Simulation summary

double perovskite AlO$_{6}$SbSr$_{2}$ / r2SCAN meta-GGA / average surface energy γ$_{avg}$ of the Wulff particle: 1.45 J m-2 / equilibrium crystal shape (ECS) flatness: 1 / elongation of the equilibrium crystal habit: 1 / sphericity Ψ of the equilibrium particle shape: 0.96 / energy of formation of a 5 nm nanocrystal: -2.653 eV atom⁻¹
O$_{4}$RhTa (Cmmm, orthorhombic) / HSE06 hybrid DFT / calculated band-gap energy: 1.21 eV
AlGa$_{3}$O$_{6}$ (R$\bar{3}$, rhombohedral) / HSE06 hybrid DFT / magnetic moment per atom: 0.00 Bohr magnetons per atom
KMo$_{2}$O$_{4}$ (P$\bar{1}$, triclinic) / r2SCAN meta-GGA / cell volume per atom: 13.5 Å³/atom